Relaxed structures from a DFT study of these cases:
- a Si vacancy with added H near the interface of nitrided SiO2 on 4H-SiC(11-20)
- a Si vacancy near the interface of nitrided SiO2 on 4H-SiC(11-20)

They can include metastable forms and reference structures, such as a clean host or a free molecule. Learned potentials proposed many of the starting structures, and made any amorphous part.

A periodic cell (C68H5N12O60Si106, charge +1), relaxed in r2SCAN:
251
Lattice="10.6618 0 0 0 10.0772 0 0.2082 1.0451 27.3764" pbc="T T T"
Si 2.63 0.175 0.596
C 2.72 2.137 0.564
Si 0.945 2.889 0.635
Si 8.012 0.412 0.723
Si 9.944 5.393 0.682
Si 6.194 7.825 0.712
C 6.298 9.699 0.706
Si 6.264 2.863 0.789
Si 4.582 5.295 0.776
Si 0.928 7.848 0.773
N 7.848 2.161 0.919
N 6.206 4.615 0.907
N 0.869 4.651 0.859
N 4.619 7.047 0.907
N 10.002 7.143 0.907
N 0.999 9.612 0.856
C 0.036 2.137 2.138
C 8.927 4.678 2.132
C 3.611 9.668 2.132
Si 0.068 0.248 2.171
Si 5.369 0.273 2.203
Si 3.576 2.753 2.202
Si 8.907 2.787 2.181
C 3.575 4.651 2.222
Si 1.812 5.283 2.205
Si 7.158 5.295 2.203
C 1.865 7.163 2.227
C 7.196 7.182 2.163
Si 3.638 7.763 2.204
Si 8.971 7.809 2.184
C 8.954 9.711 2.162
C 5.342 2.156 2.255
Si 2.71 0.23 3.71
Si 8.061 0.259 3.738
C 2.687 2.129 3.732
Si 0.912 2.763 3.724
Si 9.813 5.294 3.73
Si 6.287 7.809 3.736
C 0.929 9.698 3.748
C 6.278 9.701 3.739
C 8.058 2.162 3.762
Si 6.265 2.777 3.769
C 0.926 4.655 3.755
C 6.277 4.671 3.77
Si 4.486 5.285 3.76
C 4.507 7.186 3.766
C 9.818 7.196 3.761
Si 0.946 7.805 3.756
Si 0.05 0.253 5.286
Si 5.384 0.251 5.278
C 0.043 2.146 5.285
C 5.375 2.146 5.303
Si 3.593 2.762 5.275
Si 8.932 2.773 5.296
C 3.595 4.652 5.293
C 8.93 4.663 5.286
Si 1.817 5.284 5.286
Si 7.155 5.293 5.297
C 1.827 7.183 5.295
C 7.161 7.189 5.29
Si 3.605 7.809 5.28
Si 8.935 7.813 5.292
C 3.603 9.698 5.27
C 8.933 9.701 5.293
C 2.711 2.146 6.829
C 8.044 2.151 6.847
Si 0.934 2.77 6.82
Si 6.265 2.772 6.834
C 0.932 4.658 6.831
C 6.266 4.661 6.843
Si 4.486 5.287 6.821
Si 9.821 5.293 6.823
C 4.484 7.184 6.821
C 9.816 7.188 6.839
Si 0.929 7.811 6.82
Si 6.26 7.811 6.814
C 0.934 9.7 6.839
C 6.264 9.699 6.834
Si 2.71 10.332 6.811
Si 8.044 10.334 6.83
Si 3.579 7.812 8.333
C 10.714 2.147 8.374
C 5.379 2.153 8.379
Si 3.6 2.773 8.366
Si 8.939 2.773 8.379
C 3.598 4.659 8.362
C 8.938 4.661 8.377
Si 1.818 5.29 8.36
Si 7.16 5.278 8.374
C 1.801 7.188 8.362
C 7.159 7.174 8.361
Si 8.928 7.813 8.369
C 3.592 9.703 8.364
C 8.932 9.701 8.386
Si 5.37 10.343 8.363
Si 10.709 10.333 8.378
Si 6.241 7.831 9.837
C 2.719 2.151 9.925
C 8.056 2.152 9.938
Si 6.271 2.748 9.924
Si 0.937 2.769 9.912
C 0.936 4.659 9.908
C 6.276 4.657 9.928
Si 4.498 5.285 9.88
Si 9.815 5.295 9.916
C 4.479 7.189 9.851
C 9.774 7.197 9.941
Si 0.913 7.811 9.897
C 0.919 9.701 9.949
C 6.285 9.697 9.895
Si 2.71 10.34 9.903
Si 8.049 10.343 9.919
C 3.651 4.659 11.432
Si 1.853 5.268 11.427
C 1.834 7.176 11.402
Si 3.585 7.828 11.356
C 3.586 9.699 11.446
C 5.423 2.091 11.477
C 10.72 2.152 11.468
Si 3.63 2.751 11.466
Si 8.942 2.776 11.48
C 8.933 4.676 11.471
Si 7.144 5.285 11.482
C 7.012 7.215 11.525
Si 8.896 7.843 11.489
C 8.875 9.722 11.511
Si 5.418 10.136 11.491
Si 10.712 10.334 11.515
C 5.89 7.853 12.221
C 4.725 7.207 12.836
C 2.706 2.164 13.05
Si 0.93 2.749 13.028
Si 6.298 2.801 12.997
C 0.971 4.654 12.986
Si 4.561 5.285 12.968
Si 9.875 5.304 12.979
C 9.881 7.196 12.984
Si 1.026 7.807 12.97
Si 2.731 10.363 12.997
C 8.073 2.181 13.092
C 6.327 4.675 13.057
C 0.977 9.693 13.103
Si 8.109 10.384 13.121
N 2.16 7.124 14.16
N 5.296 2.19 14.301
N 3.571 4.652 14.294
Si 3.737 7.859 14.347
Si 5.503 10.538 14.256
N 10.633 2.031 14.353
Si 1.973 5.396 14.396
N 9.056 9.611 14.404
C 3.81 9.708 14.365
Si 3.692 2.897 14.475
Si 7.307 5.357 14.549
Si 9.042 7.838 14.528
Si 9.065 2.807 14.591
C 9.078 4.698 14.584
N 7.484 7.093 14.59
Si 10.662 10.364 14.605
H 6.708 7.613 14.977
H 3.435 10.045 15.347
O 6.436 9.999 15.458
O 1.04 5.172 15.728
O 4.391 7.327 15.74
H 8.481 2.298 15.85
O 6.464 4.833 15.823
O 9.918 7.17 15.758
Si 10.107 5.538 15.939
O 3.153 2.542 15.977
O 0.529 9.912 16.093
O 4.152 4.684 17.139
Si 6.445 10.016 17.072
Si 5.742 5.023 17.243
Si 4.683 7.6 17.324
Si 3.332 3.316 17.414
O 9.601 5.075 17.398
O 5.172 9.13 17.51
O 7.811 9.35 17.549
O 6.406 1.442 17.604
O 5.861 6.562 17.718
Si 0.575 9.982 17.736
O 0.368 1.448 18.126
O 1.897 3.562 18.076
O 6.398 3.987 18.281
O 3.401 7.365 18.27
O 2.005 9.504 18.314
O 4.224 2.463 18.47
O 10.114 9.116 18.535
Si 5.835 2.519 18.659
Si 0.938 2.656 19.021
Si 9.899 5.025 18.991
Si 8.561 9.264 18.981
O 0.472 6.028 19.305
Si 2.806 8.482 19.291
O 10.314 3.533 19.441
O 7.912 8.006 19.752
O 8.639 5.497 19.895
O 8.303 10.566 19.914
O 4.075 9.17 20.015
O 6.308 2.221 20.149
O 1.803 2.154 20.277
O 1.859 7.866 20.45
Si 0.7 6.782 20.725
Si 8.463 6.872 20.758
Si 7.235 1.16 20.943
O 9.939 7.419 21.193
Si 4.608 9.716 21.442
O 6.192 10.098 21.46
O 3.755 0.974 21.715
Si 2.374 1.792 21.732
O 1.057 5.711 21.888
O 7.499 6.643 22.025
O 8.067 1.962 22.078
O 1.206 0.938 22.47
O 4.315 8.57 22.541
O 2.716 3.103 22.624
O 9.706 4.105 22.617
O 7.028 4.223 22.897
Si 8.344 3.272 23.006
Si 0.203 5.14 23.149
Si 6.863 5.795 23.274
O 5.325 6.297 23.541
Si 4.951 7.868 23.847
O 10.203 6.344 23.974
O 6.402 8.52 24.068
Si 1.039 10.825 24.069
Si 2.349 3.362 24.18
O 1.237 4.515 24.208
O 10.149 10.716 24.437
O 8.592 2.779 24.536
O 1.918 9.565 24.529
O 7.709 5.968 24.654
O 1.672 2.039 24.816
O 8.9 8.247 25.042
O 7.575 10.516 25.011
O 3.621 3.735 25.087
Si 9.113 6.647 25.108
O 4.017 8.206 25.142
Si 8.904 1.334 25.183
Si 7.447 8.927 25.2
Si 2.859 9.158 25.776
Si 4.046 3.996 26.618
O 9.539 6.121 26.581
O 6.927 8.402 26.634
O 3.394 10.483 26.621
O 9.167 1.337 26.776
O 5.598 3.478 26.84
H 0.407 3.622 26.78
O 4.111 5.624 26.846
O 1.89 8.364 26.806
H 5.965 11.089 27.192

A periodic cell (C68H5N12O60Si106, charge +1), relaxed in r2SCAN:
251
Lattice="10.6618 0 0 0 10.0772 0 0.2082 1.0451 27.3764" pbc="T T T"
Si 2.632 0.166 0.594
C 2.722 2.126 0.563
Si 0.947 2.875 0.632
Si 8.016 0.396 0.723
Si 9.949 5.381 0.677
Si 6.196 7.811 0.712
C 6.302 9.684 0.705
Si 6.266 2.849 0.78
Si 4.586 5.281 0.775
Si 0.933 7.837 0.769
N 7.85 2.146 0.914
N 0.873 4.637 0.856
N 6.21 4.601 0.902
N 4.623 7.032 0.913
N 10.008 7.131 0.905
N 1.003 9.6 0.855
C 0.039 2.122 2.134
C 8.932 4.662 2.127
C 3.616 9.654 2.131
Si 0.072 0.234 2.168
Si 5.373 0.258 2.198
C 5.345 2.141 2.248
Si 3.58 2.739 2.198
Si 8.91 2.772 2.173
C 3.58 4.636 2.222
Si 1.817 5.268 2.201
Si 7.163 5.279 2.197
C 1.871 7.148 2.224
C 7.201 7.166 2.163
Si 3.642 7.748 2.207
Si 8.977 7.794 2.181
C 8.959 9.695 2.16
Si 2.716 0.213 3.707
Si 8.067 0.242 3.731
C 2.691 2.112 3.729
Si 0.916 2.746 3.718
Si 9.819 5.276 3.723
Si 6.293 7.793 3.736
C 0.936 9.68 3.743
C 6.284 9.684 3.733
C 8.061 2.144 3.753
Si 6.269 2.761 3.761
C 0.932 4.638 3.751
C 6.282 4.655 3.764
Si 4.491 5.268 3.759
C 4.513 7.169 3.772
C 9.826 7.177 3.756
Si 0.954 7.788 3.753
Si 0.058 0.233 5.279
Si 5.39 0.232 5.268
C 0.047 2.126 5.278
C 5.378 2.127 5.293
Si 3.596 2.744 5.272
Si 8.937 2.753 5.286
C 3.601 4.634 5.294
C 8.936 4.643 5.278
Si 1.823 5.265 5.282
Si 7.162 5.273 5.29
C 1.837 7.163 5.293
C 7.172 7.168 5.296
Si 3.615 7.791 5.287
Si 8.947 7.794 5.287
C 3.611 9.679 5.268
C 8.942 9.681 5.282
C 2.713 2.126 6.824
C 8.044 2.127 6.832
Si 0.936 2.749 6.814
Si 6.267 2.753 6.82
C 0.938 4.637 6.827
C 6.271 4.643 6.832
Si 4.492 5.268 6.823
Si 9.827 5.269 6.815
C 4.498 7.165 6.835
C 9.831 7.165 6.829
Si 0.947 7.79 6.82
Si 6.266 7.795 6.819
C 0.943 9.678 6.831
C 6.275 9.678 6.819
Si 2.718 10.311 6.809
Si 8.054 10.311 6.816
Si 5.381 10.314 8.337
C 5.375 2.127 8.358
C 10.709 2.123 8.362
Si 8.935 2.745 8.362
Si 3.597 2.754 8.362
C 3.604 4.642 8.365
C 8.935 4.634 8.363
Si 1.826 5.268 8.358
Si 7.164 5.261 8.362
C 1.836 7.164 8.357
C 7.174 7.159 8.382
Si 3.611 7.793 8.362
Si 8.95 7.789 8.361
C 3.607 9.682 8.361
C 8.943 9.675 8.366
Si 10.72 10.309 8.368
C 2.704 2.13 9.914
C 8.038 2.12 9.913
Si 0.926 2.747 9.9
Si 6.265 2.752 9.879
C 0.936 4.634 9.898
C 6.268 4.636 9.897
Si 4.492 5.269 9.898
Si 9.824 5.253 9.899
C 4.505 7.171 9.909
C 9.845 7.152 9.885
Si 0.967 7.789 9.893
Si 6.251 7.816 9.91
C 0.949 9.676 9.924
C 6.276 9.689 9.886
Si 2.717 10.317 9.9
Si 8.062 10.306 9.901
C 7.324 7.088 11.288
C 10.706 2.119 11.447
C 5.363 2.183 11.43
C 3.61 4.653 11.432
Si 7.16 5.226 11.445
Si 1.826 5.264 11.43
C 1.852 7.173 11.409
Si 3.62 7.798 11.445
C 8.958 9.679 11.446
Si 5.361 10.349 11.362
Si 8.924 2.72 11.454
Si 3.561 2.772 11.46
C 8.934 4.609 11.457
Si 9.031 7.797 11.459
C 3.605 9.701 11.456
Si 10.743 10.304 11.481
C 9.943 7.157 12.946
C 6.312 10.104 12.924
C 2.665 2.154 13.05
Si 0.888 2.725 13.02
Si 6.227 2.793 12.998
C 0.938 4.625 12.979
C 6.25 4.67 12.996
Si 4.466 5.299 12.992
Si 9.853 5.268 12.969
C 4.477 7.171 12.991
H 5.527 7.486 13.005
Si 1.028 7.791 12.98
Si 8.143 10.265 13.026
Si 2.717 10.351 13.016
C 7.995 2.121 13.051
C 0.97 9.679 13.083
N 7.402 7.129 14.135
N 10.569 1.999 14.327
N 5.211 2.221 14.31
N 3.479 4.649 14.311
N 2.021 7.122 14.255
Si 1.875 5.389 14.423
Si 7.248 5.436 14.411
Si 8.945 7.795 14.406
N 9.043 9.569 14.35
Si 5.336 10.55 14.447
Si 3.611 2.914 14.496
C 8.998 4.653 14.542
Si 3.607 7.83 14.492
C 3.673 9.706 14.486
Si 8.995 2.76 14.578
Si 10.626 10.325 14.584
H 3.16 10.053 15.396
O 6.375 10.123 15.582
O 0.914 5.152 15.731
O 9.666 7.113 15.731
H 8.408 2.25 15.833
O 6.451 5.006 15.755
Si 9.973 5.501 15.925
O 4.2 7.327 15.908
O 3.11 2.542 16.01
O 0.472 9.897 16.086
O 4.168 4.69 17.103
Si 5.753 5.064 17.196
Si 6.418 10.007 17.175
Si 3.338 3.343 17.431
O 9.527 5.059 17.411
Si 4.649 7.596 17.439
O 5.147 9.122 17.614
O 7.797 9.326 17.586
Si 0.555 9.982 17.73
O 6.425 1.409 17.764
O 5.852 6.567 17.77
O 0.416 1.462 18.102
O 1.911 3.607 18.107
O 6.438 3.992 18.182
O 1.978 9.444 18.271
O 4.242 2.518 18.5
O 3.429 7.334 18.459
O 10.099 9.157 18.574
Si 5.853 2.576 18.697
Si 0.948 2.672 19.019
Si 9.865 5.024 18.997
Si 8.544 9.284 19.018
O 0.429 6.044 19.315
Si 2.756 8.506 19.349
O 10.313 3.535 19.439
O 7.9 8.027 19.798
O 8.61 5.492 19.913
O 8.276 10.598 19.933
O 3.963 9.303 20.061
O 6.337 2.353 20.204
O 1.809 2.15 20.275
O 1.79 7.907 20.499
Si 0.663 6.785 20.744
Si 8.434 6.867 20.778
Si 7.22 1.219 20.956
O 9.905 7.401 21.236
O 6.154 10.165 21.444
Si 4.573 9.784 21.475
Si 2.35 1.828 21.75
O 3.749 1.042 21.829
O 1.043 5.707 21.897
O 7.464 6.633 22.038
O 8.067 1.966 22.118
O 1.18 0.96 22.471
O 4.316 8.594 22.539
O 2.643 3.163 22.623
O 9.693 4.113 22.646
O 7.011 4.22 22.938
Si 8.335 3.279 23.039
Si 0.19 5.154 23.165
Si 6.842 5.796 23.294
O 5.305 6.306 23.556
Si 4.946 7.883 23.841
O 10.185 6.366 23.973
O 6.4 8.531 24.062
Si 1.023 10.836 24.067
Si 2.316 3.386 24.192
O 1.212 4.546 24.251
O 10.134 10.713 24.436
O 1.908 9.58 24.527
O 8.589 2.787 24.57
O 7.692 5.983 24.671
O 1.647 2.054 24.819
O 7.561 10.523 25.031
O 3.606 3.734 25.086
Si 9.101 6.657 25.113
O 4.013 8.218 25.137
O 8.894 8.258 25.059
Si 8.898 1.332 25.193
Si 7.438 8.932 25.203
Si 2.852 9.165 25.767
Si 4.045 3.987 26.614
O 9.537 6.117 26.58
O 6.913 8.39 26.631
O 3.394 10.483 26.617
O 9.178 1.318 26.784
O 5.596 3.467 26.833
H 0.407 3.609 26.778
O 4.111 5.614 26.847
O 1.893 8.361 26.799
H 5.971 11.074 27.189

A periodic cell (C68H5N12O60Si106, charge +1), relaxed in r2SCAN:
251
Lattice="10.6618 0 0 0 10.0772 0 0.2082 1.0451 27.3764" pbc="T T T"
Si 2.621 0.165 0.587
C 2.71 2.126 0.556
Si 0.934 2.876 0.624
Si 8.003 0.396 0.716
Si 9.934 5.382 0.67
Si 6.18 7.814 0.701
C 6.288 9.687 0.696
Si 6.255 2.85 0.774
N 0.859 4.638 0.845
Si 4.573 5.283 0.77
Si 0.92 7.837 0.758
N 0.991 9.6 0.844
N 7.839 2.146 0.904
N 6.197 4.602 0.893
N 4.608 7.034 0.905
N 9.995 7.132 0.894
C 0.027 2.123 2.126
C 8.919 4.664 2.118
C 7.188 7.168 2.146
C 3.603 9.655 2.124
Si 0.059 0.235 2.158
Si 5.36 0.26 2.19
C 5.333 2.143 2.241
Si 3.567 2.74 2.192
Si 8.898 2.773 2.166
C 3.567 4.637 2.215
Si 1.803 5.269 2.191
Si 7.15 5.281 2.188
C 1.857 7.149 2.212
Si 3.628 7.749 2.2
Si 8.963 7.795 2.169
C 8.946 9.696 2.152
Si 2.703 0.214 3.7
Si 8.053 0.244 3.723
C 2.679 2.113 3.723
C 8.048 2.146 3.745
Si 0.903 2.747 3.71
C 0.918 4.64 3.74
Si 9.805 5.279 3.714
C 9.813 7.179 3.743
Si 0.939 7.789 3.739
Si 6.281 7.794 3.721
C 0.922 9.682 3.733
C 6.27 9.686 3.723
Si 6.256 2.763 3.753
C 6.268 4.656 3.754
Si 4.478 5.27 3.752
C 4.5 7.171 3.764
Si 0.044 0.235 5.268
Si 5.378 0.235 5.26
C 5.365 2.129 5.285
C 10.696 2.128 5.269
Si 3.584 2.746 5.265
Si 8.923 2.757 5.277
C 3.587 4.636 5.287
C 8.921 4.646 5.268
Si 1.809 5.268 5.27
Si 7.147 5.279 5.279
C 1.823 7.165 5.276
C 7.156 7.173 5.271
Si 3.601 7.792 5.282
Si 8.93 7.796 5.273
C 3.598 9.68 5.261
C 8.929 9.684 5.273
C 2.702 2.128 6.819
C 8.031 2.132 6.824
Si 0.924 2.752 6.803
Si 6.255 2.757 6.812
C 0.923 4.639 6.814
C 6.256 4.645 6.822
Si 4.479 5.27 6.816
Si 9.812 5.276 6.804
C 4.484 7.167 6.831
C 9.815 7.17 6.816
Si 0.931 7.792 6.798
Si 6.26 7.793 6.8
C 0.931 9.68 6.819
C 6.261 9.681 6.808
Si 2.706 10.311 6.803
Si 8.038 10.316 6.807
Si 1.812 5.271 8.339
Si 7.145 5.276 8.348
C 1.821 7.166 8.33
C 7.142 7.171 8.342
Si 8.917 7.791 8.342
Si 5.375 10.317 8.333
C 5.367 2.132 8.355
C 10.697 2.127 8.351
Si 3.59 2.755 8.355
Si 8.922 2.754 8.354
C 3.591 4.644 8.362
C 8.919 4.642 8.353
Si 3.596 7.791 8.359
C 3.598 9.681 8.358
C 8.927 9.682 8.357
Si 10.703 10.315 8.352
Si 0.908 7.79 9.831
C 2.696 2.125 9.911
C 8.034 2.134 9.912
Si 0.915 2.745 9.887
Si 6.261 2.764 9.876
C 0.915 4.63 9.877
C 6.262 4.648 9.9
Si 4.486 5.266 9.895
Si 9.802 5.269 9.887
C 4.495 7.168 9.933
C 9.807 7.166 9.873
Si 6.273 7.798 9.881
C 0.934 9.679 9.908
C 6.269 9.689 9.877
Si 2.705 10.313 9.89
Si 8.051 10.316 9.897
C 1.786 7.166 11.327
C 10.701 2.123 11.441
C 5.37 2.185 11.437
C 3.596 4.635 11.427
Si 1.807 5.252 11.389
Si 7.138 5.293 11.441
C 7.205 7.171 11.369
Si 3.534 7.806 11.408
Si 8.973 7.793 11.434
C 8.951 9.689 11.445
Si 5.372 10.335 11.368
Si 8.917 2.748 11.452
Si 3.562 2.755 11.453
C 8.915 4.639 11.456
C 3.601 9.692 11.463
Si 10.727 10.307 11.464
H 6.724 7.522 12.289
Si 0.998 7.802 12.875
C 6.316 10.077 12.934
Si 0.889 2.712 13.008
Si 6.241 2.833 13.001
C 0.936 4.619 12.958
C 6.244 4.737 13.024
Si 4.427 5.237 13.009
Si 9.84 5.288 12.971
C 9.913 7.174 12.972
Si 2.72 10.341 13.015
Si 8.143 10.29 13.027
C 2.669 2.134 13.053
C 8.011 2.164 13.058
C 3.908 7.046 13.123
C 0.978 9.668 13.084
N 2.342 7.038 13.96
N 10.586 2.004 14.33
N 5.241 2.22 14.312
N 3.498 4.564 14.335
Si 1.936 5.31 14.362
N 9.041 9.597 14.359
Si 3.629 2.849 14.511
Si 7.246 5.474 14.505
N 7.39 7.145 14.459
Si 8.92 7.814 14.484
C 3.694 9.775 14.531
Si 5.385 10.568 14.453
Si 9.014 2.79 14.583
C 9.033 4.686 14.565
Si 10.624 10.328 14.587
Si 3.729 7.96 14.662
H 3.193 10.165 15.428
O 6.368 10.108 15.618
O 1.005 5.298 15.689
O 9.813 7.182 15.742
H 8.431 2.272 15.836
O 6.46 4.845 15.789
Si 10.038 5.564 15.916
O 3.144 2.489 16.033
O 4.159 7.377 16.071
O 0.5 9.885 16.081
O 4.191 4.665 17.136
Si 5.785 5.007 17.227
Si 6.489 10.012 17.204
Si 3.371 3.31 17.446
O 9.634 5.077 17.399
Si 4.745 7.585 17.581
O 7.899 9.374 17.574
O 5.273 9.097 17.734
Si 0.602 9.942 17.727
O 6.474 1.417 17.781
O 5.931 6.519 17.772
O 0.494 1.418 18.121
O 1.937 3.589 18.101
O 2.023 9.342 18.218
O 6.449 3.979 18.268
O 4.264 2.479 18.517
O 3.564 7.316 18.636
O 10.157 9.137 18.608
Si 5.873 2.549 18.738
Si 0.991 2.65 19.026
Si 9.928 5.016 18.994
Si 8.597 9.275 19.029
O 0.489 6.027 19.345
O 10.349 3.513 19.423
Si 2.782 8.513 19.399
O 7.923 8.003 19.759
O 8.654 5.478 19.888
O 8.306 10.567 19.971
O 3.916 9.419 20.095
O 6.343 2.309 20.242
O 1.863 2.145 20.282
O 1.793 7.929 20.534
Si 0.683 6.788 20.77
Si 8.449 6.848 20.754
Si 7.244 1.188 20.991
O 9.909 7.394 21.229
Si 4.575 9.817 21.515
O 6.17 10.141 21.477
Si 2.372 1.842 21.774
O 3.787 1.085 21.92
O 1.059 5.721 21.931
O 7.462 6.615 22.001
O 8.091 1.955 22.138
O 1.194 0.964 22.467
O 4.302 8.591 22.531
O 2.614 3.196 22.63
O 9.697 4.124 22.653
O 7.014 4.214 22.927
Si 8.342 3.282 23.046
Si 0.19 5.163 23.186
Si 6.84 5.793 23.271
O 5.304 6.305 23.532
Si 4.938 7.878 23.833
O 10.181 6.383 23.976
O 6.39 8.533 24.048
Si 1.02 10.837 24.064
Si 2.302 3.396 24.204
O 1.195 4.552 24.285
O 10.128 10.72 24.423
O 1.901 9.578 24.521
O 8.591 2.798 24.58
O 7.687 5.992 24.647
O 1.642 2.053 24.819
O 7.552 10.531 25.011
O 3.601 3.736 25.084
Si 9.089 6.668 25.109
O 4.005 8.212 25.128
O 8.88 8.268 25.056
Si 8.893 1.334 25.188
Si 7.423 8.941 25.192
Si 2.845 9.161 25.761
Si 4.036 3.988 26.612
O 9.516 6.119 26.575
O 6.889 8.399 26.614
O 3.385 10.48 26.611
O 9.166 1.308 26.778
O 5.586 3.468 26.827
H 0.394 3.606 26.772
O 4.099 5.616 26.84
O 1.881 8.358 26.79
H 5.957 11.078 27.18
